First-principles data

beta-Si3N4 in P6_3/m, No. 176, germanium-hydrogen pair (Ge_Si–H_i), charge -1, Cs symmetry, atom: the defect's H, with 1 N as neighbours by r²SCAN -> distance H···N (to the nearest acceptor that the N-H faces) 2.28 Å, distance N···N (to the nearest acceptor that the N-H faces) 2.95 Å, angle N-H···N (to the nearest acceptor that the N-H faces) 123 degrees